ordered Cd0.5Zn0.5GeO3 in R3 by MACE-MPA-0 (machine-learned potential) => V/N 11.1 Å3/atom